First-principles data

[HSE06 on r2SCAN+rVV10 geometries] 2H-MoSe2 (P63/mmc) with S on 2.08% of the Se sites (6.7×10²⁰ cm⁻³), bulk layered crystal, periodic array of neutral dopants, at the undoped r2SCAN+rVV10 lattice, no spin-orbit coupling (remark: not checked against measurements): conduction band velocity renormalization v/v_undoped at the nominal Fermi level for one electron per dopant (corrected for Brillouin-zone folding) = 0.99, Bloch spectral weight of the unfolded CB where EF would lie if each dopant donated one electron = 99 %, S contribution to the conduction band at the energy reached by filling it with one electron per dopant = 0.5 %, contribution of the replaced host atom to the conduction band before doping, at the Fermi level for one electron per dopant = 0.5 %